monoclinic CoVS$_{3}$ (100) surface (space group P2$_{1}$/m, monoclinic), 11.6 Å thick layer by GAM -> valence band maximum below the vacuum level 5.61 eV
L12 PdCu$_{3}$ (space group Pm$\bar{3}$m, cubic), Bi on the Cu site (Bi$_{Cu}$), substituted fraction x = 1/24 by BEEF-vdW -> electronic density of states near the Fermi level (within about 0.4 eV) 0.275 states/eV per atom
Al3GaTe10 (space group Cm) by GW (G0W0 from r²SCAN) -> calculated energy gap 1.48 eV
trigonal SrSn$_{2}$ (space group P$\bar{3}$m1, trigonal), Zn on the Sn site (Zn$_{Sn}$), substituted fraction x = 1/18 by r²SCAN+SOC (remark: doubtful: it includes the strain energy of another functional's geometry) -> energy of substitution 0.43 eV
RbLiBr2 (space group P4/nmm), (100) surface, 10.0 Å film by PBEsol+D3(BJ) (remark: doubtful: it includes the strain energy of another functional's geometry) -> surface energy γ 0.38 J/m²
tetragonal ordered CdS$_{0.2}$Te$_{0.8}$ (100) surface (space group I$\bar{4}$m2, tetragonal), 6.8 Å thick layer by GGA-PBEsol -> CBM depth below vacuum 4.05 eV
trigonal HfZrTa$_{2}$Te$_{8}$ (space group P$\bar{3}$m1, trigonal), S on the Te site (S$_{Te}$) (site 1 of 4), substituted fraction x = 1/24 by r²SCAN+D3(BJ)-ATM -> electronic density of states near the Fermi level (within about 0.4 eV) 0.446 states/eV per atom
hexagonal ZrNi$_{3}$Ge$_{2}$ (space group P6$_{3}$/mmc, hexagonal), neutral vacant Ni site (Va$_{Ni}$) (7-fold site), cell size N$_{atoms}$ = 36 by GGA-PBEsol -> electronic density of states near the Fermi level (within about 0.4 eV) 0.641 states/eV per atom
hexagonal LaAuGe (11$\bar{2}$0) surface (space group P$\bar{6}$m2, hexagonal), 8.8 Å thick layer by r²SCAN -> calculated energy gap 0.00 eV
tetragonal Fe$_{5}$PtPd$_{4}$ (space group P4/mmm, tetragonal) by HISS -> calculated energy gap 0.00 eV
Fe$_{2}$Co$_{3}$, film with its surfaces parallel to the (0001) planes, film thickness ~10 Å, {111}-oriented with respect to the parent cubic axes, Ni in place of the outermost Fe by r²SCAN -> electronic density of states near the Fermi level (within about 0.2 eV) 0.927 states/eV per atom, spin polarization around the Fermi energy -69.93 %, highest spin magnetic moment among all atomic sites 1.894 Bohr magnetons
TiGe2, (0001) film, about 11 Å thick, with Ta for the outermost Ti by HSE -> electronic density of states near the Fermi level (within about 0.2 eV) 0.543 states/eV per atom
tetragonal MgSc$_{2}$Fe (110) surface (space group P4/mmm, tetragonal), 8.8 Å thick layer by r²SCAN+rVV10 -> work function φ 3.77 eV
rhombohedral Be$_{2}$Zn$_{3}$S$_{3}$Se$_{2}$ (space group R3m, rhombohedral) by HSE -> calculated largest E$_{g}$ near the Fermi energy 3.204 eV, calculated occupied-unoccupied gap 3.204 eV
orthorhombic ZrNiSi (space group Imm2, orthorhombic) by TASK -> electronic density of states near the Fermi level (within about 0.4 eV) 0.506 states/eV per atom
TiAgAl2 (space group P4mm) by r²SCAN+SOC (remark: doubtful: it includes the strain energy of another functional's geometry) -> formation enthalpy -0.11 eV per atom
trigonal Ta$_{2}$WMo$_{5}$N$_{8}$ (space group P3m1, trigonal), Bi on the Mo site (Bi$_{Mo}$) (site 2 of 5), x_Bi = 5% by r²SCAN -> lattice parameter a 2.880 Å, unit cell dimension c 23.14 Å, average distance from the dopant site to its 6 nearest neighbors 2.398 Å, volume change per atom 2.030 %
monoclinic HgTeSe$_{2}$ (space group C2/m, monoclinic) by r²SCAN+D3(BJ) -> volume per atom 27.5 A^3/atom
monoclinic FePd$_{3}$Au (001) surface (space group C2/c, monoclinic), 6.7 Å thick layer by EAM (force field) -> surface energy γ 1.44 J/m²
V2MoAu (space group P4/nmm), (101) surface, 9.0 Å film by HSE -> electronic density of states near the Fermi level (within about 0.2 eV) 0.676 states/eV per atom
tetragonal MnRhPt$_{6}$ (space group I4/mmm, tetragonal) by r²SCAN -> electronic density of states near the Fermi level (within about 0.4 eV) 1.054 states/eV per atom, highest spin magnetic moment among all atomic sites 4.248 Bohr magnetons
AlIrCo4 (space group F-43m) by r²SCAN -> volume per atom 12.0 A^3/atom
monoclinic CdInGaO$_{4}$ (space group Cm, monoclinic), neutral vacant Cd site (Va$_{Cd}$), cell size N$_{atoms}$ = 28 by r²SCAN -> average nearest-neighbor outward relaxation at the defect site 0.044 Å, maximum displacement of a host atom from its unrelaxed position 0.329 Å
In6Al2PtO8 (space group Fm-3m) by MVS -> average electron effective mass 0.21 mₑ
MnIn2SnO6 (space group R-3), neutral Sn-on-In antisite, 30-atom cell by r²SCAN (remark: not the ground state) -> average nearest-neighbor outward relaxation at the defect site -0.070 Å, maximum displacement of a host atom from its unrelaxed position 0.103 Å
Ti5In (space group P-62m), neutral In-on-Ti antisite (next to 2 In and 10 Ti), 36-atom cell, In-rich by r²SCAN -> ΔE$_{f}$ -0.52 eV
Hf2AsP (space group R3m) by PET-OMAD-S (machine-learned potential) -> frequency of the lowest Γ-point optical mode (negative values denote imaginary frequencies) 122.2 1/cm
tetragonal Be$_{4}$CdTe$_{5}$ (100) surface (space group I$\bar{4}$m2, tetragonal), 8.1 Å thick layer by PET-OMAD-S+D3(BJ) (machine-learned potential) -> surface energy γ 0.70 J/m²
hexagonal Ca$_{3}$Pd$_{2}$Ga$_{3}$Ge (space group P$\bar{6}$2m, hexagonal) by r²SCAN+SOC (remark: doubtful) -> electronic density of states near the Fermi level (within about 0.2 eV) 0.340 states/eV per atom
V2Mo, (110) film, about 11 Å thick, with Si for the outermost V by BEEF-vdW -> calculated energy gap 0.00 eV
Al3B3P4As2 (space group Cm), neutral As vacancy (4-fold site), 48-atom cell, from the pure elements by AM05 (remark: doubtful: it includes the strain energy of another functional's geometry) -> ΔE$_{f}$ 1.15 eV
trigonal Ag$_{2}$Cu (space group P3m1, trigonal), Pt on the Ag site (Pt$_{Ag}$) (site 6 of 6), substituted fraction x = 1/24 by r²SCAN -> energy of substitution -0.47 eV